[scalar-relativistic Hartree-Fock] O–Ga pair (neutral atoms, isolated), vs. E_cm, classical scattering on the repulsive part of V(r), lowest state found (remark: not checked against measurements): momentum-transfer cross section (at 100 eV) = 2.39 Å², momentum-transfer cross section (at 300 eV) = 1.34 Å², momentum-transfer cross section (at 1000 eV) = 0.636 Å², momentum-transfer cross section (at 3000 eV) = 0.288 Å²
[scalar-relativistic CCSD(T)] Be–Mg pair (neutral atoms, isolated), vs. E_cm, classical scattering on the repulsive part of V(r), lowest state found (remark: not checked against measurements; less sure, as one determinant describes the pair poorly): momentum-transfer cross section (at 100 eV) = 1.47 Å², momentum-transfer cross section (at 300 eV) = 0.703 Å², momentum-transfer cross section (at 1000 eV) = 0.245 Å², momentum-transfer cross section (at 3000 eV) = 0.0763 Å²
[scalar-relativistic LDA] Au–Au pair (neutral atoms, isolated), vs. E_cm, classical scattering on the repulsive part of V(r), lowest state found (remark: not checked against measurements): momentum-transfer cross section (at 100 eV) = 5.88 Å², momentum-transfer cross section (at 300 eV) = 3.94 Å², momentum-transfer cross section (at 1000 eV) = 2.33 Å², momentum-transfer cross section (at 3000 eV) = 1.36 Å²
[scalar-relativistic PBE0] Se–Hf pair (neutral atoms, isolated), vs. E_cm, classical scattering on the repulsive part of V(r), lowest state found (remark: not checked against measurements): momentum-transfer cross section (at 100 eV) = 4.78 Å², momentum-transfer cross section (at 300 eV) = 3.04 Å², momentum-transfer cross section (at 1000 eV) = 1.70 Å², momentum-transfer cross section (at 3000 eV) = 0.955 Å²
[scalar-relativistic ωB97M-V] F–Ta pair (neutral atoms, isolated), vs. E_cm, classical scattering on the repulsive part of V(r), lowest state found (remark: not checked against measurements): momentum-transfer cross section (at 100 eV) = 2.90 Å², momentum-transfer cross section (at 300 eV) = 1.81 Å², momentum-transfer cross section (at 1000 eV) = 0.964 Å², momentum-transfer cross section (at 3000 eV) = 0.476 Å²
[scalar-relativistic PBE0] an isolated pair of neutral Cr and Ta atoms, lowest electronic state found, classical scattering by the repulsive part of the potential, by centre-of-mass energy (remark: not checked against measurements): momentum-transfer cross section (at 100 eV) = 3.79 Å², momentum-transfer cross section (at 300 eV) = 2.53 Å², momentum-transfer cross section (at 1000 eV) = 1.49 Å², momentum-transfer cross section (at 3000 eV) = 0.816 Å²
[scalar-relativistic r2SCAN] S–Cd pair (neutral atoms, isolated), vs. E_cm, classical scattering on the repulsive part of V(r), lowest state found (remark: not checked against measurements): momentum-transfer cross section (at 100 eV) = 3.85 Å², momentum-transfer cross section (at 300 eV) = 2.38 Å², momentum-transfer cross section (at 1000 eV) = 1.27 Å², momentum-transfer cross section (at 3000 eV) = 0.614 Å²
[scalar-relativistic Hartree-Fock] He–Cr pair (neutral atoms, isolated), vs. E_cm, classical scattering on the repulsive part of V(r), lowest state found (remark: not checked against measurements): momentum-transfer cross section (at 100 eV) = 1.25 Å², momentum-transfer cross section (at 300 eV) = 0.575 Å², momentum-transfer cross section (at 1000 eV) = 0.221 Å², momentum-transfer cross section (at 3000 eV) = 0.0723 Å²